Simulation summary

compound, symmetry, system, functional, result
(ClF2)(PF6), C2/c, -, r2SCAN+rVV10, bulk modulus B0 15 GPa
MgSiTe3, "R-3, #148", -, r2SCAN+rVV10, cell volume per atom 29.8 Å3/atom
SrW2O6, "C2/m, #12", -, r2SCAN+U, mass per unit volume 7.07 g/cc
Y3BiSb2, "Immm, #71", spin-orbit: if heavy, "the Boltzmann equation for a metal (on r2SCAN's electron-phonon coupling, with PBEsol's spin-orbit correction)", "intrinsic (phonon-limited) resistivity ρ at 300 K 29.73 uOhm cm; r2SCAN electron-phonon resistivity at 300 K in the lowest-resistivity direction, including any SOC correction 29.26 uOhm cm; maximum-to-minimum directional resistivity ratio from r2SCAN with any spin-orbit coupling correction 1.04; electronic mean free path ℓ at T = 300 K from r²SCAN, with any spin–orbit coupling correction included 26.0 nm; r2SCAN Drude scattering time τ of electrons at 300 K, including any SOC correction 39.0 fs; 300 K resistivity of 8-nm-wide square nanowires from r2SCAN, corrected for spin-orbit interaction where applicable 101.4 uOhm cm"